Calculated properties

Q: What does a collision-limit estimate on ωB97M(2)//PBE0-D3(BJ) give for the gas-phase reaction WO(OiPr)4 → WO(OiPr)3 + OiPr (remark: not checked against measurements)?
A: The log10 of an upper bound on the high-pressure rate constant in s⁻¹ at 200 °C is -21.3, the log10 of an upper bound on the high-pressure rate constant in s⁻¹ at 300 °C is -13.9 and the log10 of an upper bound on the high-pressure rate constant in s⁻¹ at 400 °C is -8.7.

Task: estimate the DFT (PBEsol) result for Al₃Sc (scandium trialuminide) (Pm3̄m) (L12 structure, in tension along [110], other stresses relaxed).
Answer: true stress σ at a tensile strain of 15% 10.1 GPa, true stress σ at a tensile strain of 17.5% 10.3 GPa, true stress σ at a tensile strain of 18.8% 10.3 GPa and true stress σ at a tensile strain of 20% 9.71 GPa

Q: What does transition-state theory on r2SCAN+rVV10 give for the etch step (*Si)Ge(OH)3 → *Si(OH) + Ge(OH)2(g) (Ge(OH)2 leaving) on (111) surface of silicon with one H atop every top-layer Si atom (1.15 nm² cell) (remark: this method missed its lab check on barriers)?
A: The log10 k for crossing the barrier at 25 °C (k in s⁻¹) is -5.6, the log10 k for crossing the barrier at 250 °C (k in s⁻¹) is 2.1 and the log10 k for crossing the barrier at 600 °C (k in s⁻¹) is 6.2.

Q: What does RPBE//rev-vdW-DF2 give for CH₃C(O)NC* dissociation into CH₃* and CNCO* on Co(0001)?
A: The activation energy (Ea) relative to the adsorbed reactant state is 2.34 eV.

Q: What does PBEsol on r2SCAN geometries give for an added Ru atom in a-HfSiO₄ (charge -1, Fermi level at mid-gap, mean over cells' lowest sites) (remark: not checked against measurements; a learned potential made the glass)?
A: The solution energy referenced to bulk Ru is 4.77 eV and the insertion energy relative to an isolated Ru atom is -2.99 eV.

Q: What does r2SCAN meta-GGA give for tetragonal Hf₀.₅Zr₀.₅O₂ (P42/nmc) (clamped to the polar phase's (101) plane at -2% biaxial strain, in its own lowest orientation, one quasi-random Hf16Zr16O64 cell) (remark: the same calculation in r2SCAN+rVV10 missed its lab check)?
A: The εr^S (static, mean) is 48.5, the static permittivity normal to the film at fixed strain, with its fourfold axis at about 45° to the film's normal is 50.4, the lowest principal low-frequency permittivity at constant strain, electronic plus ionic is 17.1, the second-largest principal static permittivity at constant strain is 54.2 and the maximum principal static dielectric constant, strain-clamped is 74.2.

Task: estimate the HSE06 on r2SCAN geometries result for a Zn atom (bonded to 4 O; 3.58 Å from the defect) at an O vacancy holding one H (charge -1; as H on metal; the missing O was bonded to 2 In, 1 Ga and 1 Zn; nearest metals Ga at 2.0 Å, In at 2.2 Å, In at 2.2 Å, Zn at 2.3 Å and In at 3.4 Å) in amorphous In-Ga-Zn-O (In:Ga:Zn = 5:1:3) (remark: such values missed their lab check; a learned potential made the glass; it may ionize in a larger cell; metals trap two of the electrons, and in HSE06 such forms are almost never as stable as charge +1).
Answer: QCC C_Q for Zn-67 29.0 MHz

Q: What does RPBE//rev-vdW-DF2 give for adsorbed SiH₃SiH₂ on a NiSi(111) surface terminated by nickel and silicon and already carrying 1.9 acetylacetonate ligands per square nanometer (1.54 nm² cell, acac: acetylacetonate) (remark: the same calculation in rev-vdW-DF2 missed its lab check on clean surfaces; the clean surface's cell may differ in width)?
A: The E_ads − E_ads(clean surface), positive if weaker is 0.41 eV.

Q: What does HSE06 on r2SCAN geometries give for an O atom (bonded to 3 In and 1 Zn; 3.63 Å from the defect) at interstitial H (charge +1; as a hydroxyl; nearest metals Zn at 2.6 Å, Zn at 2.6 Å, In at 2.8 Å, In at 2.9 Å and Ga at 3.2 Å) in amorphous InGaZnO₄ with a low mass density of 5.24 g cm⁻³ (remark: such values missed their lab check; a learned potential made the glass)?
A: The ¹⁷O quadrupolar coupling constant C_Q is 2.64 MHz.

Q: What does DFT-LDA give for polar orthorhombic (Pca21) Hf0.5Zr0.5O2 with Al on 6.25% of the cation sites, compensating vacancies on 1.56% of the O sites and uncompensated vacancies on 1.56% of the O sites (stress-free, one quasi-random Hf15Zr15Al2O62 cell, single domain, axis 1 the long one and 3 along the polarization as counted from fluorite) (remark: not checked against measurements)?
A: The e33 is -1.32 C/m², the e31 is -0.93 C/m², the e32 is -1.22 C/m², the e15 is -0.19 C/m² and the e24 is 0.92 C/m².

Q: What does DFT-LDA give for wurtzite AlN with Lu on 8.33% of the cation sites ((0001) film at -1% biaxial strain, one quasi-random Al44Lu4N48 cell) (remark: the same calculation in r2SCAN+rVV10 missed its lab check)?
A: The electromechanical coupling coefficient k_t² is 7.9 %.

Task: estimate the PBEsol on HSE06 geometries result for a B substitutional on Si (BSi) in quartz (silica) (P3₂21) (charge +1, spin 1, about C2 symmetry, nucleus: Si with 4 O at 1.60 to 1.66 Å, 3.55 Å from the atom with the most spin, mean of 2 alike) (remark: a lower, rearranged state exists; HSE06, which gave the structure, may spread the hole too far; the isotropic part lacks core polarization).
Answer: A_iso(²⁹Si) 1.31 MHz and anisotropic ²⁹Si hyperfine constant b (A∥ = a + 2b) -0.60 MHz

Q: What does rev-vdW-DF2 give for interstitial N in the Mo(110) subsurface (the most weakly bound atom of an adsorbed layer of 5.3 N atoms/nm² (3 per cell), with the others left on the surface, most stable site 2.15 to 4.3 Å deep)?
A: The Δz of N from the topmost clean-surface atoms (positive outward) is -3.19 angstrom, the distance between N and the closest Mo atom is 1.98 angstrom, the d(N–N) to the nearest other atom of the adlayer is 4.67 angstrom and the Bader charge on N is -1.44 e.

Q: What does rev-vdW-DF2 give for the reaction Ta((CH3)3CN)(N(CH3)2)2(NH3)* → Ta((CH3)3CN)(N(CH3)2)2(NH2)* + H* on N-terminated ε-TaN(10-11) (remark: this method puts whole depositions too far uphill)?
A: The ΔE_rxn (species adsorbed separately) is -1.07 eV.

Task: estimate the DD-PBE0 on HSE06 geometries result for an Al substitutional on Hf paired with H at an interstitial site (Al_{Hf}–Hᵢ) in monoclinic hafnium oxide (charge -1, spin 1/2, about C1 symmetry, nucleus: O with 4 Hf at 2.12 to 2.28 Å, 2.16 Å from the atom with the most spin) (remark: this charge is never the stable one; the sign means little, as η is near 1).
Answer: ¹⁷O CQ -0.43 MHz

Task: estimate the binary-encounter-Bethe (BEB) theory on Hartree-Fock orbitals with an ωB97M-V threshold result for gaseous SiBrI (name: bromoiodosilylene) (remark: not checked against measurements).
Answer: total electron-impact ionization cross section at 70 eV 12.4 Å², total electron-impact ionization cross section at 100 eV 11.3 Å², total electron-impact ionization cross section at 200 eV 8.22 Å², total electron-impact ionization cross section at 500 eV 4.49 Å² and total electron-impact ionization cross section at 1000 eV 2.64 Å²

Q: What does LC-ωPBE-D3(BJ)/SMD//B3LYP-D4 give for HBr + Sn(OH)₃(OSn(OH)₃) → SnBr(OH)₃ + Sn(OH)₄ (in water) (undissociated molecules at 1 mol/L in pure water, no explicit solvent) (remark: checked against only a few measurements)?
A: The ΔG_rxn at 25 °C is -75.0 kJ/mol.

Task: estimate the r2SCAN+rVV10 result for an O atom (in CO; bonded to C, and to W of the surface) of the adsorbed product of the step CoCp(CO)2 → Co(C5H5)(CO)* + CO* on bare W(110) slab (coverage 0.88 per nm²) (remark: the product may have lower forms).
Answer: r(O-C) 1.26 angstrom, adsorbate–substrate bond distance d(O–W) 2.23 angstrom and height along the surface normal, measured from the adsorbate-free slab's topmost heavy atom 2.2 angstrom

Task: estimate the transition-state theory on r2SCAN+rVV10 (no better than guessing on published processes) result for the initial uptake of HfCl4 after the inhibitor (dimethylamino)trimethylsilane (100 Pa; a full layer wherever it stays) on bare W(110) versus amorphous SiO2 with 4.1 OH per nm² (precursor at 10 Pa) (remark: this method missed its lab check on sticking probabilities; first steps on ideal surfaces, not a film's selectivity; one patch of a glass that a learned potential made; the slab has a lower form; this approach missed its lab check on selectivity; uptake on SiO2 may be too high; uptake on W(110) is rough).
Answer: base-10 logarithm of the uptake rate on W(110) relative to SiO₂ at 150 °C 9.4 and base-10 logarithm of the uptake rate on W(110) relative to SiO₂ at 250 °C 7.7

Task: estimate the r2SCAN-D4//PBE0-D3(BJ) result for the gas-phase reaction Y(MeCp)3 + NH3 → Y(MeCp)2(NH2) + MeCpH (remark: not checked against measurements; the saddle lies below the separated products; the barrier from the reactants' complex may be much higher).
Answer: ΔH^‡ at 298 K for one step, referenced to isolated reactants 37.2 kJ/mol

Task: estimate the harmonic transition-state theory on rev-vdW-DF2 result for *SiCl₂N(CH₃)₂ decomposition to *N(CH₃)₂ + *SiCl₂ over the Si-terminated (021) facet of ZrSi₂ (lattice constants c < a < b) (remark: this method missed its lab check on barriers).
Answer: lg(k_fwd/s⁻¹) at 200 °C 6.8, lg(k_fwd/s⁻¹) at 300 °C 7.8, lg(k_fwd/s⁻¹) at 400 °C 8.5 and log10 of the reverse rate constant in s⁻¹ at 300 °C, per site at unit coverages 3.6

Task: estimate the PBEsol on HSE06 geometries result for a C self-interstitial paired with O at an interstitial site (Cᵢ–Oᵢ) in 4H-silicon carbide (4H polytype, charge -1, spin 1/2, about Cs symmetry, nucleus: C with 1 C at 1.41 Å, 1 O at 1.42 Å and 2 Si at 1.83 to 1.84 Å, part of the defect, 1.41 Å from the atom with the most spin).
Answer: ¹³C Fermi contact term a -7.97 MHz, axial component b of the carbon-13 hyperfine tensor (A∥ = a + 2b) 9.49 MHz and integrated spin magnetization in the atom's Voronoi volume 0.078 electrons

Task: estimate the rev-vdW-DF2//r2SCAN+rVV10 result for Cu(110) + 1.4 H/nm² (adsorbed on the bare surface) (0.72 nm² cell) (remark: r2SCAN+rVV10 missed its lab check on level shifts).
Answer: electronic work function 4.72 eV and ΔΦ relative to the unmodified surface -0.01 eV

Q: What does PBE0-D3(BJ)//ωB97X-D3(BJ) give for the gas-phase ion-pair formation e⁻ + Bi(vinyl) → Bi⁺ + C2H3⁻ + e⁻ (remark: not checked against measurements; an atom's spin-orbit lowering may be too small)?
A: The thermochemical reaction threshold ΔE(0 K) is 9.01 eV.